First-principles data

Formula & System & Method & Remark & ΔE_diss(0 K) [eV] \\
\hline
gas-phase dissociation SiMe(NMe2)3 → Si(NMe2)3 + CH3 & - & ωB97M-V//ωB97X-D3(BJ) & not checked against measurements & 4.04 \\
the gas-phase dissociation SiMe(OEt)2 → SiMe(OEt) + OEt & - & ωB97M-V//ωB97X-D3(BJ) & not checked against measurements; a structure keeps a stray imaginary mode & 3.12 \\
BF2(OH) → BF(OH) + F (gas phase) & - & B2GP-PLYP-D3(BJ)//ωB97X-D3(BJ) & not checked against measurements & 7.19 \\
gas-phase dissociation Se(SMe)2 → Se(SMe) + SMe & - & PBE0-D3(BJ)//ωB97X-D3(BJ) & not checked against measurements & 2.11 \\
CHFBrI → CHBrI + F (gas phase) & - & ωB97M-V//ωB97X-D3(BJ) & not checked against measurements & 4.56 \\
gas-phase dissociation MoCp2(NH2) → MoCp(NH2) + Cp & - & PBE0-D3(BJ)//ωB97X-D3(BJ) & not checked against measurements & 3.39 \\
WCl5(OH) → WCl4(OH) + Cl (gas phase) & - & PBE0-D3(BJ)//ωB97X-D3(BJ) & not checked against measurements & 2.16 \\
dissociation of gaseous BaCl into Ba and Cl atoms & - & B2GP-PLYP-D3(BJ)//ωB97X-D3(BJ) & not checked against measurements & 4.67 \\
SiHF2 → SiHF + F (gas phase) & - & r2SCAN-D4//ωB97X-D3(BJ) & not checked against measurements & 5.50 \\
gas-phase dissociation Co(C2Me2)(CO)(NO) → Co(C2Me2)(CO) + NO & C2Me2: 2-butyne & r2SCAN-D4//ωB97X-D3(BJ) & not checked against measurements & 2.70 \\
gas-phase dissociation Ta(NtBu)Br → Ta(NtBu) + Br & - & ωB97M-V//ωB97X-D3(BJ) & not checked against measurements; includes a large, rough spin-orbit shift; a ground state's spin is unsure; spin-contaminated & 3.79 \\
the gas-phase dissociation Mo(OMe)4 → Mo(OMe)3 + OCH3 & - & PBE0-D3(BJ)//ωB97X-D3(BJ) & not checked against measurements; a ground state's spin is unsure & 2.92 \\
dissociation of gaseous AuBr into Au and Br atoms & - & ωB97M-V//ωB97X-D3(BJ) & not checked against measurements; includes a large, rough spin-orbit shift & 2.55 \\
the gas-phase dissociation c-C4H8 → C4H7 (SMILES [CH]1CCC1) + H & parent molecule: cyclobutane & B2GP-PLYP-D3(BJ)//ωB97X-D3(BJ) & not checked against measurements & 4.13 \\
PtCl2 → PtCl + Cl (gas phase) & - & PBE0-D3(BJ)//ωB97X-D3(BJ) & not checked against measurements & 3.65 \\
the gas-phase dissociation Al(OH)2 → Al(OH) + OH & - & PBE0-D3(BJ)//ωB97X-D3(BJ) & not checked against measurements & 3.36 \\